[r2SCAN] Sn2NiZr6 (space group P-62m, no. 189): average volume of zirconium atoms by Bader partitioning = 18.5 Å^3, average volume of nickel atoms by Bader partitioning = 22.3 Å^3, average volume of tin atoms by Bader partitioning = 30.2 Å^3
[r2SCAN+rVV10] C10H12CdCl2CuN4O7 (space group P-1, no. 2): average volume of copper atoms by Bader partitioning = 10.4 Å^3, average volume of cadmium atoms by Bader partitioning = 15.6 Å^3, average volume of carbon atoms by Bader partitioning = 8.2 Å^3, average volume of oxygen atoms by Bader partitioning = 17.4 Å^3, average volume of nitrogen atoms by Bader partitioning = 13.3 Å^3, average volume of hydrogen atoms by Bader partitioning = 3.8 Å^3
[r2SCAN] Zr2CuAl3 (space group P6/mmm): average volume of zirconium atoms by Bader partitioning = 16.0 Å^3, average volume of copper atoms by Bader partitioning = 20.5 Å^3, average volume of aluminum atoms by Bader partitioning = 17.3 Å^3
[r2SCAN] MgAl2O4 (space group Cm): average volume of magnesium atoms by Bader partitioning = 4.7 Å^3, average volume of aluminum atoms by Bader partitioning = 3.3 Å^3, average volume of oxygen atoms by Bader partitioning = 13.6 Å^3
[r2SCAN] MnCe2BaN4 (space group Cmcm, no. 63): average volume of barium atoms by Bader partitioning = 24.7 Å^3, average volume of cerium atoms by Bader partitioning = 17.1 Å^3, average volume of manganese atoms by Bader partitioning = 10.4 Å^3, average volume of nitrogen atoms by Bader partitioning = 15.5 Å^3
[r2SCAN+rVV10] TbTlSe2 (space group R-3m, no. 166): average volume of thallium atoms by Bader partitioning = 30.4 Å^3, average volume of terbium atoms by Bader partitioning = 17.0 Å^3, average volume of selenium atoms by Bader partitioning = 33.6 Å^3
[r2SCAN+rVV10] anti-Ruddlesden-Popper Sr4P2O (space group I4/mmm): average volume of strontium atoms by Bader partitioning = 19.6 Å^3, average volume of phosphorus atoms by Bader partitioning = 44.3 Å^3, average volume of oxygen atoms by Bader partitioning = 15.4 Å^3
[r2SCAN] Zn10MgSc (space group Pmmm, no. 47): average volume of scandium atoms by Bader partitioning = 12.9 Å^3, average volume of magnesium atoms by Bader partitioning = 7.5 Å^3, average volume of zinc atoms by Bader partitioning = 16.8 Å^3
[r2SCAN] PtNa4O4 (space group C2/m, no. 12): average volume of sodium atoms by Bader partitioning = 8.4 Å^3, average volume of platinum atoms by Bader partitioning = 22.5 Å^3, average volume of oxygen atoms by Bader partitioning = 15.9 Å^3
[r2SCAN] TaHfN3 (space group Pnma, no. 62): average volume of hafnium atoms by Bader partitioning = 9.9 Å^3, average volume of tantalum atoms by Bader partitioning = 9.5 Å^3, average volume of nitrogen atoms by Bader partitioning = 11.1 Å^3
[r2SCAN] ScMoRh6 (space group P4/mmm): average volume of scandium atoms by Bader partitioning = 9.2 Å^3, average volume of molybdenum atoms by Bader partitioning = 12.5 Å^3, average volume of rhodium atoms by Bader partitioning = 15.5 Å^3
[r2SCAN] Cu2ScLa2 (space group P4/mbm, no. 127): average volume of lanthanum atoms by Bader partitioning = 25.5 Å^3, average volume of scandium atoms by Bader partitioning = 21.4 Å^3, average volume of copper atoms by Bader partitioning = 25.2 Å^3
[r2SCAN] NpPb2KO6 (space group C2/m, no. 12): average volume of potassium atoms by Bader partitioning = 20.3 Å^3, average volume of lead atoms by Bader partitioning = 26.2 Å^3, average volume of neptunium atoms by Bader partitioning = 13.3 Å^3, average volume of oxygen atoms by Bader partitioning = 15.9 Å^3
[r2SCAN] Al4Pd2RuLa (space group R-3m, no. 166): average volume of lanthanum atoms by Bader partitioning = 25.4 Å^3, average volume of ruthenium atoms by Bader partitioning = 23.9 Å^3, average volume of palladium atoms by Bader partitioning = 26.7 Å^3, average volume of aluminum atoms by Bader partitioning = 10.1 Å^3
[r2SCAN+rVV10] SnHfNa2Se4 (space group P2/m, no. 10): average volume of sodium atoms by Bader partitioning = 9.6 Å^3, average volume of hafnium atoms by Bader partitioning = 13.9 Å^3, average volume of tin atoms by Bader partitioning = 21.9 Å^3, average volume of selenium atoms by Bader partitioning = 35.0 Å^3
[r2SCAN] Zn6Ga8Al (space group P-31m): average volume of zinc atoms by Bader partitioning = 16.5 Å^3, average volume of gallium atoms by Bader partitioning = 19.0 Å^3, average volume of aluminum atoms by Bader partitioning = 14.6 Å^3
[r2SCAN] Cu4PdZr (space group F-43m, no. 216): average volume of zirconium atoms by Bader partitioning = 13.3 Å^3, average volume of palladium atoms by Bader partitioning = 18.2 Å^3, average volume of copper atoms by Bader partitioning = 12.3 Å^3
[r2SCAN+rVV10] EuSrGeSe4 (space group Ama2, no. 40): average volume of strontium atoms by Bader partitioning = 19.3 Å^3, average volume of europium atoms by Bader partitioning = 22.2 Å^3, average volume of germanium atoms by Bader partitioning = 15.1 Å^3, average volume of selenium atoms by Bader partitioning = 35.2 Å^3
[r2SCAN] Fe4Rh3Pt2 (space group C2/m): average volume of iron atoms by Bader partitioning = 10.2 Å^3, average volume of rhodium atoms by Bader partitioning = 15.6 Å^3, average volume of platinum atoms by Bader partitioning = 18.2 Å^3
[r2SCAN] Zn4CsSbO7 (space group P6_3mc, no. 186): average volume of cesium atoms by Bader partitioning = 26.7 Å^3, average volume of zinc atoms by Bader partitioning = 10.2 Å^3, average volume of antimony atoms by Bader partitioning = 9.3 Å^3, average volume of oxygen atoms by Bader partitioning = 12.8 Å^3
[r2SCAN] GaPdMg6 (space group I4/mmm, no. 139): average volume of magnesium atoms by Bader partitioning = 14.2 Å^3, average volume of palladium atoms by Bader partitioning = 38.8 Å^3, average volume of gallium atoms by Bader partitioning = 33.0 Å^3
[r2SCAN] IrRhBa2 (space group Amm2, no. 38): average volume of barium atoms by Bader partitioning = 29.7 Å^3, average volume of rhodium atoms by Bader partitioning = 29.9 Å^3, average volume of iridium atoms by Bader partitioning = 33.3 Å^3
[r2SCAN] NbPt5Zn4 (space group P4/mmm): average volume of niobium atoms by Bader partitioning = 12.9 Å^3, average volume of platinum atoms by Bader partitioning = 18.4 Å^3, average volume of zinc atoms by Bader partitioning = 10.2 Å^3
[r2SCAN+U] NbNiLaBaO6 (space group P1, no. 1): average volume of barium atoms by Bader partitioning = 20.5 Å^3, average volume of lanthanum atoms by Bader partitioning = 18.4 Å^3, average volume of nickel atoms by Bader partitioning = 8.8 Å^3, average volume of niobium atoms by Bader partitioning = 8.7 Å^3, average volume of oxygen atoms by Bader partitioning = 12.3 Å^3